Calculated properties

[harmonic transition-state theory on RPBE//rev-vdW-DF2] surface reaction CH3C(O)2CHC(CH)O(ads) + O(ads) → CH3C(O)2CHC(C)O(ads) + OH(ads) on Mo(110): log10 of the site-normalized forward rate constant in s⁻¹ at unit coverages, 200 °C = -2.0, log10 of the site-normalized forward rate constant in s⁻¹ at unit coverages, 300 °C = 0.6, log10 of the site-normalized forward rate constant in s⁻¹ at unit coverages, 400 °C = 2.5, log10(k_rev/s⁻¹) at 300 °C, per site at unit coverages = 8.1
[harmonic transition-state theory on RPBE//rev-vdW-DF2] reaction of adsorbed Si3H8 with adsorbed Br to form adsorbed SiH3SiH2SiH2 and adsorbed HBr on the Si-terminated (111) surface of TiSi2 in the C54 structure: log10 of the site-normalized forward rate constant in s⁻¹ at unit coverages, 200 °C = 2.2, log10 of the site-normalized forward rate constant in s⁻¹ at unit coverages, 300 °C = 4.2, log10 of the site-normalized forward rate constant in s⁻¹ at unit coverages, 400 °C = 5.5, log10(k_rev/s⁻¹) at 300 °C, per site at unit coverages = 9.4
[harmonic transition-state theory on optB88-vdW//rev-vdW-DF2] CH3C(CH2)CH3(ad) → CH3C(CH)CH3(ad) + H(ad) on β-Mo2N(001) (Mo/N-terminated) (remark: the same calculation in rev-vdW-DF2 missed its lab check on barriers): log10 k_fwd (s⁻¹) at 200 °C = 7.4, log10 k_fwd (s⁻¹) at 300 °C = 8.3, log10 k_fwd (s⁻¹) at 400 °C = 9.0, log10(k_rev/s⁻¹) at 300 °C, per site at unit coverages = 7.7, log10 of the probability of reaction per surface impingement from the gas at 300 °C = 0.0
[harmonic transition-state theory on rev-vdW-DF2] dissociation of adsorbed SiCl2 into adsorbed SiCl and Cl on Rh(111) (remark: this method missed its lab check on barriers): log10 k_fwd (s⁻¹) at 200 °C = 11.6, log10 k_fwd (s⁻¹) at 300 °C = 11.8, log10 k_fwd (s⁻¹) at 400 °C = 12.0, log10(k_rev/s⁻¹) at 300 °C, per site at unit coverages = 7.1, log10 of the probability of reaction per surface impingement from the gas at 300 °C = 0.0